Computed values

TiCuGaAl (Pmmm) by PBEsol+DMFT => theoretical band gap 0.00 eV
MgPb3S2Se2 (Pmm2) by HISS => theoretical band gap 0.72 eV
AgInSn2 (P4/mmm), +4.5% shear strain between [100] and [001] by HSE => theoretical band gap 0.00 eV
ZnSe (P63mc), on the lattice of ZnS by HSE => theoretical band gap 3.16 eV; vs lab value: unstrained ZnSe (F-43m): band gap = 2.58 eV (298 K, direct)